When tetragonal KHF2 (space group No. 140) (uniaxial ε_[100] = +1.5%, ε⊥ = 0) is calculated with r²SCAN (remark: doubtful), the hole effective mass (harmonic mean over directions) is 4.757 m_0.
We ran r²SCAN on CsKMgSe2 (space group P-4m2) (at 3 GPa) (remark: doubtful) and found that its hole effective mass (harmonic mean over directions) is 1.296 m_0.
We ran PBE on a sheet of ZrSSe (fixed SnSSe cell) and found that its hole effective mass (harmonic mean over directions) is 0.216 m_0.
When monoclinic MgGeO3 (space group No. 12) (biaxial ε∥ = +1.5%, (001) plane) is calculated with PBEsol (remark: doubtful), the hole effective mass (harmonic mean over directions) is 1.297 m_0.
When antifluorite Li2Se (space group No. 225) is calculated with PBE, the hole effective mass (harmonic mean over directions) is 0.584 m_0, the G_VRH is 26.44 GPa, the E_VRH is 62.98 GPa, the elastic constant C11 is 66.82 GPa and the elastic constant C12 is 17.50 GPa.
When cubic Sr2TiMnO6 (space group No. 225) (biaxial ε∥ = +1.2%, (001) plane) is calculated with LDA (remark: doubtful), the hole effective mass (harmonic mean over directions) is 2.578 m_0.
We ran PBEsol on cubic Hg3PO4Br (space group No. 198) and found that its hole effective mass (harmonic mean over directions) is 2.748 m_0.
We ran r²SCAN on trigonal MgCdTe2 (space group No. 156) (ε_biax = +1.5% in the (0001) plane, all other strains zero) and found that its hole effective mass (harmonic mean over directions) is 0.333 m_0.
When trigonal CaZnSeTe (space group No. 156) is calculated with GLLB-SC (remark: doubtful), the hole effective mass (harmonic mean over directions) is 0.309 m_0.
We ran r²SCAN on tetragonal Ge5SiN8 (space group No. 82) (biaxial ε∥ = +1%, (001) plane) (remark: doubtful) and found that its hole effective mass (harmonic mean over directions) is 1.472 m_0.
We ran revPBE on tetragonal Sr2ZrHfO6 (space group No. 123) (at p = 16 GPa) (remark: doubtful) and found that its hole effective mass (harmonic mean over directions) is 1.191 m_0.
When GeSb2O6 (space group P-31m) is calculated with LDA, the hole effective mass (harmonic mean over directions) is 0.636 m_0, the G_VRH is 49.09 GPa, the E_VRH is 128.8 GPa, the elastic constant C11 is 249.4 GPa and the elastic constant C12 is 133.2 GPa.
We ran r2SCAN+rVV10 on Pb2CuTeO6 (space group I4/m) (+2% biaxial strain in the (001) plane) and found that its hole effective mass (harmonic mean over directions) is 1.290 m_0, its maximum atom-resolved spin moment is 0.698 Bohr magnetons, its total energy per atom referenced to zero strain is 5.976 meV per atom and its mean in-plane stress (negative in compression) is 3.634 GPa.
We ran PBE on orthorhombic Y2BiSbO7 (space group No. 74) (remark: doubtful) and found that its hole effective mass (harmonic mean over directions) is 1.848 m_0.
When Pb2SnTiO6 (space group R3m) is calculated with r²SCAN, the hole effective mass (harmonic mean over directions) is 0.785 m_0 and the relative energy vs. the Pmm2 polymorph is 3.07 meV per atom.
When GeSi3O8 (space group Fmm2) (at 3 GPa) is calculated with PBEsol (remark: doubtful), the hole effective mass (harmonic mean over directions) is 1.608 m_0.